Calculated properties

According to HSE, ZnIrF6 in R-3 has a formation energy of -1.9 eV atom⁻¹. At the r²SCAN level, CdGeN2 in I-42d shows a mean atomic volume of 13 Å^3/atom. At the r²SCAN level, tetragonal YCu<sub>2</sub>AlGa in No. 107 shows a formation energy of -0.4 eV atom⁻¹. At the GGA-PBEsol level, tetragonal AuAgSn<sub>4</sub> in No. 123 shows a computed bandgap energy of 0.0 eV.